At the GGA-PBEsol level, Ni at the Σ9 (114)[1-10] symmetric tilt boundary in body-centred cubic Mo (solute coverage of 1.19 nm⁻²) (remark: the same calculation in r2SCAN missed its lab check) shows an E_seg at the most stable site (reference: most stable site in bulk Mo, negative = bound) of -1.45 eV. According to rev-vdW-DF2, the sublimation 1/2 Ga2(OtBu)2(Me)2Cl2(s) → GaC5ClH12O(g) (P21/c phase, molecular solid, 2 formula units in each primitive cell) (remark: this method missed its lab check on differences between like compounds; this functional's sublimation energies depend on the pseudopotentials) has a magnitude of the static lattice energy (vibrations neglected) of 151.1 kJ/mol and an enthalpy of sublimation at 298 K, estimated as the static sublimation energy minus 2RT of 146.1 kJ/mol. According to r2SCAN+rVV10, the reaction N-H* + hexyne → N-(hexyne·H)* (hexyne = 3-hexyne) on β-Si3N4(0001) with 6.0 OH/nm² and 6.0 NH/nm² (1.50 nm² surface unit cell) (remark: not checked against measurements; the slab has a lower form) has a ΔEr for forming the adsorbed products from the non-interacting reactants of -0.41 eV. According to HSE06, interstitial Hf in diamond cubic Si (Fd-3m) (charge 0, spin 1, about C3v symmetry, nucleus: Si with 4 Si at 2.31 to 2.36 Å, 4.83 Å from the atom with the most spin, mean of 3 alike) (remark: the ground state is unsure; sensitive to the k-mesh) has a Voronoi spin population of the atom of 0.012 electrons, a s-orbital spin population in the atom's PAW sphere of 0.003 electrons, a p-orbital spin population in the atom's PAW sphere of 0.001 electrons and a d-orbital spin population in the atom's PAW sphere of 0.002 electrons. According to r2SCAN+rVV10, the band of the O-H stretch of weakly hydrogen-bonded OH bonded to Si (the higher in wavenumber of 2 such; 2 modes per cell) at the reacting site before the step O-HfCl3* + N2H4 → O-HfCl2(NHNH2)* + HCl (earlier: HfCl4 binds at O-H and loses Cl as HCl) on α-cristobalite SiO2(101) with 4.9 single silanols per nm² (1.6 nm² cell) (remark: not checked against measurements) has a surface-normal component of the infrared intensity per cell of 82 km/mol. According to rev-vdW-DF2, Ti(CH3CH(CH3)O) adsorbed on Si-terminated C49-TiSi2(021) (axes a < c < b) (remark: this method missed its lab check) has an E_form using solid Ti and CH4, H2O and H2 gases as references of -0.48 eV. At the HSE06 on r2SCAN+rVV10 geometries level, the 180° (100) wall between ferroelectric domains of Pca21 orthorhombic Hf0.5Zr0.5O2 (with the tetragonal pattern kept and the polar layers in register, cations ordered in planes that alternate along c, at -1% biaxial strain across the polar axis) (remark: not checked against measurements) shows a computed band gap (of a single domain, on the supercell's k-mesh) of 5.64 eV, a computed band gap (with the walls, on the supercell's k-mesh) of 5.32 eV, a ΔEv (relative to single domain) of 0.18 eV and a CBM shift with respect to the single domain of -0.13 eV. At the PBEsol on r2SCAN geometries level, the intrinsic stacking fault on (111) in CdTe (F-43m) (under 3% tensile strain along the plane's normal, counting the work against that constant stress) shows a fault-induced potential step ΔV (electron potential energy), crossing towards the cation face of 0.003 eV. At the B3LYP-D4/C-PCM with 12 explicit outer waters level, the dication [Fe(C3H4N2)(OH)(H2O)4]²⁺ in water (octahedral, sextet, ligand bound by 1 ring N, protonated at ring N; ligand, in any protonation state: pyrazole) shows a dav(Fe–N_ring) of 2.110 Å, a mean iron–oxygen distance for coordinated OH⁻ of 1.882 Å, an average Fe–OH₂ bond length of 2.098 Å, a nHB donated to outer-shell waters of 8 and a H-bond count with outer waters (solute as acceptor) of 2. At the r2SCAN with HSE06 band edges level, Ti_Si in disilicon dinitride oxide (#36) (remark: less sure for a partly filled d or f shell; a charge may not be stable; the host's gap may be too narrow; this method missed its lab check) shows an E(−/2−) - E_VBM of 6.22 eV and an E_CBM - E(−/2−) of 0.40 eV. According to optB88-vdW//rev-vdW-DF2, the reaction AlH2I* → AlH2* + I* on Al/Ir-terminated IrAl(110) (remark: the same calculation in rev-vdW-DF2 missed its lab check; the barrier may be far too high, as the path may not begin at the reactant's lowest pose; the saddle is mainly another motion than the bond's breaking) has an ETS − E(gas-phase reactant) of -2.91 eV. According to rev-vdW-DF2, solid Ba(C2H12B2N)2(dme) (C2H12B2N has SMILES [BH3-][N+]([BH3-])(C)C) (molecules joined by long bonds, space group P21/c, 4 formula units per primitive cell) has an average Ba-O bond distance of 2.835 Å, an average Ba-B bond distance of 3.241 Å, a closest approach of boron and hydrogen atoms in different molecules of 2.57 Å, a closest approach of carbon and boron atoms in different molecules of 3.45 Å, a closest approach of carbon and hydrogen atoms in different molecules of 2.78 Å and a closest approach of barium and boron atoms in different molecules of 3.38 Å.